HSE06 + spin-orbit coupling predicts that p-type conduction in Ba2TeSe (R-3m) has a Seebeck coefficient α for a doping density of 1e+18/cm³ at room temperature of 423 μV/K, a Seebeck coefficient α for a doping density of 1e+19/cm³ at room temperature of 237 μV/K, a Seebeck coefficient α for a doping density of 1e+20/cm³ at room temperature of 110 μV/K and a Seebeck coefficient α for a doping density of 1e+21/cm³ at room temperature of 44 μV/K.